First-principles data

DFT (r2SCAN) gives the Sr2AuN(150) surface [Cmcm, orthorhombic] a specific surface energy of 0.56 J/m^2.
r2SCAN+rVV10 gives tetragonal Sr$_{2}$TeS (110) [#123] a specific surface energy of 0.39 J/m^2.